crystal  symmetry  system  functional  remark  result
SmCu2Ge2  I4/mmm  -  r²SCAN  -  second-highest principal plasma energy divided by the highest 0.98; solar-weighted absorptance of a planar surface 45 %; daylight transmittance at a film thickness of 10 nm 30 %; plasmonic quality factor −ε_1/ε_2 at 633 nm 0.06; reflectance at 633 nm 52 %; difference in reflectivity between polarization directions at a wavelength of 633 nm 11 points
OsSn  P213  temperature: 300, mass of: Sn, mass: 72.6  Boltzmann equation in r2SCAN, with Sn's mass set to 72.6  -  relative coherence contribution to the lattice thermal conductivity at 300 K (BTE, r2SCAN, one element's mass changed) 2.84 %; r2SCAN BTE 4ph share of heat-carrying phonon scattering at T = 300 K with mass substitution on one element 4.6 %; phonon mean free path at 50% cumulative lattice thermal conductivity at 300 K (BTE, r2SCAN, one element's mass changed) 29.3 nm; κ_L along a at 300 K (BTE, r2SCAN, one element's mass modified) 3.86 W m-1 K-1; b-direction κ_ph at 300 K from the Peierls–Boltzmann equation at the r²SCAN level, with one element assigned a different atomic mass 3.86 W m-1 K-1; κ_L along c at 300 K (r2SCAN BTE, mass of one atomic species changed) 3.86 W m-1 K-1
Li3VCl6  C2  -  r²SCAN  -  density 2.36 g/cm³; formation energy ΔE_cp relative to the most competing phases 8 meV atom⁻¹; E_coh 3.61 eV/atom
Nd4Ni3MnO12  P-1  gap: HSE06, wavelength: 633, thickness: 200  r2SCAN+U  4f levels left out  calculated Kane energy E_P of the lowest direct interband transition 0.42 eV
In3S4  Fd-3m  -  anisotropic Eliashberg theory in r2SCAN  -  anisotropic Eliashberg Tc with the r2SCAN functional (incl. SOC correction, if any) 13.0 K
Ba2TiOF6  Cc  -  DD-r2SCANH with spin-orbit coupling  -  calculated band gap 8.1 eV
Ti4NbIn3  I4/mmm  -  r²SCAN  -  cell volume per atom 19 Å3/atom
Ti5Tl  R32  -  r²SCAN  -  second-highest principal plasma energy divided by the highest 1; solar-weighted absorptance of a planar surface 41 %; daylight transmittance at a film thickness of 10 nm 17 %; plasmonic quality factor −ε_1/ε_2 at 350 nm 0.29; reflectance at 350 nm 52 %; difference in reflectivity between polarization directions at a wavelength of 350 nm 0 points